Calculated properties

Compound	Symmetry	System	Functional	Remark	Result
4H-SiC	P63mc	vacancy of Si next to interstitial F, on the hexagonal site of Si, net spin 1 μB at charge 0 and 2 μB at charge -1	HISS	the spin is unsure; may be a broken-symmetry spin state; such values missed their lab check	vertical emission energy if radiative (electron capture at charge 0) 0.95 eV; vertical photoionization energy (electron release from charge -1) 1.88 eV; vertical emission energy if radiative (hole capture at charge -1) 1.80 eV; vertical photoionization energy (hole release from charge 0) 2.73 eV
corundum (aluminum oxide)	-	Re_Al center, net spin 2 μB at charge 0 and 1 μB at charge -1	HISS	such values missed their lab check	vertical emission energy if radiative (electron capture at charge 0) 1.56 eV; vertical photoionization energy (electron release from charge -1) 3.88 eV; vertical emission energy if radiative (hole capture at charge -1) 5.57 eV; vertical photoionization energy (hole release from charge 0) 7.89 eV
beta-silicon nitride	-	C_Si–C_Si complex, net spin 1 μB at charge +1 and 0 μB at charge 0, in a metastable form at charge 0	DFT-HSE06	the pair isn't bound at some charges; such energies were too low in their lab check	vertical emission energy if radiative (electron capture at charge +1) 3.32 eV; vertical photoionization energy (electron release from charge 0) 5.30 eV; vertical emission energy if radiative (hole capture at charge 0) 0.47 eV; vertical photoionization energy (hole release from charge +1) 2.45 eV
α-quartz SiO2	P3221	C on O's site next to a vacancy of O, net spin 1 μB at charge +3 and 0 μB at charge +2, in a metastable form at charge +2	DFT-r2SCAN	one charge is never the lowest (negative U); a lower electronic state was found; the pair isn't bound at some charges; an unsure charge correction; such energies were too low in their lab check	vertical emission energy if radiative (electron capture at charge +3) 3.05 eV; vertical photoionization energy (hole release from charge +3) 3.55 eV
silicon (Si)	-	Si_i–Bi_Si complex, net spin 1 μB at charge +2 and 0 μB at charge +1, in a metastable form at charge +2	DD-r²SCAN	one charge is never the lowest (negative U); the pair isn't bound at some charges; such values missed their lab check	vertical emission energy if radiative (electron capture at charge +2) 0.54 eV; vertical photoionization energy (hole release from charge +2) 0.60 eV
boron nitride (BN)	F-43m	Co_B center, net spin 1 μB at charge +1 and 2 μB at charge 0	DFT-r2SCAN	such energies were too low in their lab check	vertical emission energy if radiative (electron capture at charge +1) 3.61 eV; vertical photoionization energy (electron release from charge 0) 4.50 eV; vertical emission energy if radiative (hole capture at charge 0) 0.50 eV; vertical photoionization energy (hole release from charge +1) 1.38 eV
tetragonal SrTiO3	I4/mcm	Ag on Ti's site, net spin 0 μB at charge +1 and 1 μB at charge 0	HISS	the same atoms are lower as another defect; one charge is never the lowest (negative U); depends on the cell's size; may include a distortion of the host itself; such values missed their lab check	vertical emission energy if radiative (electron capture at charge +1) 1.57 eV; vertical photoionization energy (electron release from charge 0) 3.99 eV; vertical emission energy if radiative (hole capture at charge 0) 0.07 eV; vertical photoionization energy (hole release from charge +1) 2.48 eV
monoclinic HfO2	P21/c	N on O's site next to Ta on Hf's site, on the O site with 3 Hf neighbours at a mean 2.08 Å, net spin 1 μB at charge +3 and 0 μB at charge +2, in a metastable form at charge +3	DD-r²SCAN	one charge is never the lowest (negative U); the pair isn't bound at some charges; such values missed their lab check	vertical emission energy if radiative (electron capture at charge +3) 3.41 eV; vertical photoionization energy (electron release from charge +2) 6.16 eV